{"formula": "ordered Sn0.875Si0.125", "sg": "P3m1", "case": "-0.75% biaxial strain parallel to (0001)", "xc": "GFN1-xTB (tight binding)", "average volume per atom [Å3/atom]": 32.3}
{"formula": "TiSi3O8", "sg": "C222", "xc": "PET-OMat-S (machine-learned potential)", "average volume per atom [Å3/atom]": 9.5}